{"compound": "La2Zn2CdGa2", "space_group": "#12", "method": "DFT-r2SCAN", "formation enthalpy [eV atom⁻¹]": -0.52}
{"compound": "In3Al3P5Sb", "space_group": "#6", "system": "Pb incorporated on the In sublattice (next to 4 P), 1/6 substitution", "method": "GAM", "remark": "doubtful: it includes the strain energy of another functional's geometry", "energy of substitution [eV]": 1.42}
{"compound": "HfZr2Se2Te4", "space_group": "#8", "method": "rev-vdW-DF2", "formation enthalpy [eV atom⁻¹]": -1.02}
{"compound": "Mg3ZnSi2O8", "space_group": "#164", "system": "In incorporated on the Si sublattice, 1/6 substitution", "method": "DFT-PBEsol", "net spin magnetic moment per cell [μ_B]": 0.999, "largest local magnetic moment (spin contribution) [μ_B]": 0.104}
{"compound": "CaCuP2", "space_group": "#63", "method": "MACE-MPA-0 (machine-learned potential)", "lowest zone-center optical phonon frequency (negative if imaginary) [cm^-1]": -47.03}
{"compound": "LaY2In3", "space_group": "P4/mmm", "system": "(110) surface, 5.3 Å film", "method": "DFT-PBEsol", "γ_surf [J m-2]": 0.98}
{"compound": "Pd3Tl2S2", "space_group": "#166", "system": "Ge incorporated on the Tl sublattice (8-fold site), 1/8 substitution", "method": "r2SCAN+rVV10+SOC", "electronic DOS in a window of about ±0.4 eV centered on the Fermi energy [states/eV per atom]": 0.478}
{"compound": "Fr2MoOCl5(100) slab", "space_group": "#107", "system": "14.5 Å thin film", "method": "DFT-HSE06", "γ_surf [J m-2]": 0.08}
{"compound": "LaIn2S4", "space_group": "#65", "method": "PET-OMAD-S (machine-learned potential)", "bulk modulus K [GPa]": 49}
{"compound": "Al4PAsSb2", "space_group": "#38", "system": "Se incorporated on the P sublattice, 1/4 substitution", "method": "AM05", "calculated widest band gap in the vicinity of the Fermi level [eV]": 0.487, "calculated electronic gap between occupied and empty levels [eV]": 0.000}
{"compound": "CaMgRu2O6", "space_group": "#149", "method": "HSEsol", "remark": "not the ground state", "largest local magnetic moment (spin contribution) [μ_B]": 1.453}
{"compound": "Sr2AuBi", "system": "(110) film, thickness ≈ 8 Å", "method": "DFT-PBEsol", "cell parameter a [angstrom]": 5.552, "cell parameter along the b axis [angstrom]": 7.852, "⟨d_NN⟩ [angstrom]": 3.293, "out-of-plane distance between the outermost atoms [angstrom]": 5.823}